r²SCAN run on monoclinic LaNiGa (space group P2₁/c, no. 14) finished: 5d orbital population per La atom (occupied states) = 2.2, band center ε_5d − EF of occupied La states = -2.31 eV, 4f orbital population per La atom (occupied states) = 0.2, band center ε_4f − EF of occupied La states = -1.56 eV, 3d orbital population per Ni atom (occupied states) = 8.8, band center ε_3d − EF of occupied Ni states = -2.11 eV
r²SCAN run on tetragonal FeRh₅Ir₂ (space group I4/mmm, no. 139) finished: 3d orbital population per Fe atom (occupied states) = 6.4, band center ε_3d − EF of occupied Fe states = -3.63 eV, 4d orbital population per Rh atom (occupied states) = 8.2, band center ε_4d − EF of occupied Rh states = -3.07 eV, 5d orbital population per Ir atom (occupied states) = 7.8, band center ε_5d − EF of occupied Ir states = -3.79 eV